Computed values

Calculations on Ac$_{4}$SeS$_{5}$ (Immm) with r2SCAN+rVV10 yield a calculated smallest direct band-gap energy E$_{g}$,dir of 1.41 eV and a calculated E$_{g}$^SOC of 1.42 eV. With HSE06 hybrid DFT, we obtain for KCaDyCl$_{6}$ (P-31c) (remark: 4f levels left out) a calculated E$_{g}$ of 6.8 eV. With r2SCAN meta-GGA, we obtain for ScCu$_{4}$In (F-43m) a nearest-neighbour spacing d(Cu–Cu) of 2.48 angstrom, a Cu–In nearest-neighbor distance of 2.91 angstrom and a Sc–Cu nearest-neighbor distance of 2.91 angstrom. With r2SCAN meta-GGA, we obtain for CuSiP$_{2}$ (I-42d) a N(E$_{F}$) of 0.59 per eV per atom.